{"compound": "Zn3Al", "space_group": "P4/mmm", "method": "r2SCAN+D3(BJ)", "mean atomic volume [Å³ per atom]": 14.5}